Simulation summary

Calculations on Ge3N8Zr3 (space group Imm2, no. 44) (uniaxially strained by +2% along [001]) with PBEsol (remark: doubtful) yield a hole mass (harmonic mean over directions) of 0.781 m_e.
With LDA, we obtain for PbSc4Te7 (space group P-3m1, no. 164) a hole mass (harmonic mean over directions) of 0.457 m_e.
Calculations on GeSi11 (space group P-4m2) (+3.6% biaxial strain in the (001) plane, other dimensions held) with r2SCAN yield a hole mass (harmonic mean over directions) of 0.191 m_e, an energy relative to the unstrained cell of 34.18 meV/atom and a mean in-plane stress, positive in tension of 6.986 GPa.
Calculations on Sc3InBN5 (space group R3m) with revTPSS yield a hole mass (harmonic mean over directions) of 0.599 m_e.
Experimentally, RbI (Fm-3m) has a melting point of 642 °C (phase diagram study). Calculations on B1 rubidium iodide with r2SCAN yield a hole mass (harmonic mean over directions) of 1.215 m_e and a melting point of 811.8 K.
Calculations on ordered BiSbSe1.5S0.5Te (space group R3m, no. 160) with PBEsol+D3(BJ) yield a hole mass (harmonic mean over directions) of 0.134 m_e.
Calculations on SnGeO4 (space group P321) (at 2 GPa) with r2SCAN yield a hole mass (harmonic mean over directions) of 1.140 m_e.
As measured, CdSe (P63mc) has a hole mass of 0.6 m_e. With LDA, we obtain for wurtzite cadmium selenide a hole mass (harmonic mean over directions) of 0.131 m_e.
Calculations on ordered Cd0.25Zn0.75S (space group R3m, no. 160) with PBE yield a hole mass (harmonic mean over directions) of 0.446 m_e.
With SCAN, we obtain for Rb2Te (space group P63/mmc) (at 1.5 GPa) a hole mass (harmonic mean over directions) of 0.468 m_e.
With PBE+D3, we obtain for GaAlB2N4 (space group Cm) (+2.4% biaxial strain in the (001) plane) a hole mass (harmonic mean over directions) of 0.658 m_e.
Calculations on Cs2I6PbSn (space group P4/m, no. 83) with PBEsol yield a hole mass (harmonic mean over directions) of 0.153 m_e.
With WC, we obtain for Li2SrNb2O7 (space group I4/mmm) a hole mass (harmonic mean over directions) of 1.671 m_e.
With r2SCAN+D3(BJ), we obtain for HgPbSe2 (space group R3m, no. 160) (in the unit cell of PbHgTe2) (remark: doubtful: the gap is so narrow that the bands may be inverted) a hole mass (harmonic mean over directions) of 0.866 m_e.
With PBE, we obtain for AlGaN3Y (space group Imm2, no. 44) a hole mass (harmonic mean over directions) of 0.421 m_e.
Calculations on ordered ZnS0.75Se0.25 (space group P3m1, no. 156) (uniaxially strained by +2% along [0001]) with LDA yield a hole mass (harmonic mean over directions) of 0.352 m_e, an energy relative to the unstrained cell of 2.615 meV/atom and a uniaxial stress, positive in tension of 2.504 GPa.
Calculations on an ultrathin sheet of ordered Ge0.5Sn0.5Se2 with PBE (remark: doubtful: the gap is so narrow that the bands may be inverted) yield a hole mass (harmonic mean over directions) of 0.364 m_e.
With PBE, we obtain for Bi2FeO6Sc (space group R3, no. 146) a hole mass (harmonic mean over directions) of 2.935 m_e and a largest spin moment on one atom of 3.727 μB.
Calculations on AlBi2O6Sc (space group R3, no. 146) with PBE yield a hole mass (harmonic mean over directions) of 2.696 m_e.
Calculations on ZrTiO4 (space group Cmmm) (+1% biaxial strain in the (001) plane) with r2SCAN yield a hole mass (harmonic mean over directions) of 2.096 m_e.
With PBEsol, we obtain for Pb2LaNbO6 (space group Pmm2) (-1% uniaxial strain along [001]) (remark: doubtful) a hole mass (harmonic mean over directions) of 0.944 m_e.
Calculations on B6N5As (space group R32) with GFN1-xTB (tight binding) yield a hole mass (harmonic mean over directions) of 0.597 m_e.
With PBE+D3(BJ), we obtain for kesterite Cu2MgS4Sn (uniaxially strained by +0.75% along [001]) a hole mass (harmonic mean over directions) of 0.337 m_e.
Calculations on CsPbClI2 (space group Pmmm) (at 1 GPa) with WC yield a hole mass (harmonic mean over directions) of 0.378 m_e.